Simulation summary

crystal	symmetry	system	method	remark	substitution energy [eV]
monoclinic TaPt3S2Se6	Pm, No. 6	P-on-S substitution (P_S) (next to 2 Pt and 1 Ta), on 1 of 6 sublattice sites	PBE+D3(BJ)	doubtful	0.66
tetragonal CoNiSn4	P4/mmm, No. 123	Fe-on-Ni substitution (Fe_Ni), on 1 of 4 sublattice sites	DFT-PBEsol	-	0.80
trigonal GeSi2	P-3m1, No. 164	As-on-Ge substitution (As_Ge), on 1 of 8 sublattice sites	DFT-PBE	-	0.52
cubic Mg3La	Fm-3m, No. 225	Zr-on-La substitution (Zr_La), on 1 of 8 sublattice sites	DFT-r2SCAN	doubtful: it includes the strain energy of another functional's geometry	1.19
cubic AlN	F-43m, No. 216	In-on-Al substitution (In_Al), on 1 of 27 sublattice sites	revPBE+D3	doubtful: it includes the strain energy of another functional's geometry	3.73
trigonal In2GaAlP4	P3m1, No. 156	Sn-on-Al substitution (Sn_Al), on 1 of 4 sublattice sites	DFT (LDA)	doubtful: it includes the strain energy of another functional's geometry	1.68
tetragonal TiSb2	I4/mcm, No. 140	Ge-on-Sb substitution (Ge_Sb), on 1 of 16 sublattice sites	MACE-MPA-0 (machine-learned potential)	-	0.47
Hf2CS	R-3m	P substituting for S, 1 in 7	PET-OMat-S (machine-learned potential)	-	0.62